Computed values

BeSe2 (Pnnm) was studied in r2SCAN, where its cell volume per atom equals 17.8 Å^3/atom. zinc-blende MgSe (F-43m) (-1.5% biaxial strain in the (001) plane) was studied in r2SCAN, where its cell volume per atom equals 25.9 Å^3/atom.